DFT results

crystal	space group	case	functional	N(E) within ~0.4 eV of E$_{F}$ [states/eV per atom]
B$_{2}$Nb$_{3}$	P4/mbm, No. 127	$\mathrm{Pb_{Nb}}$ (12-fold site), 4.17% Pb-doped	GGA-PBEsol	0.314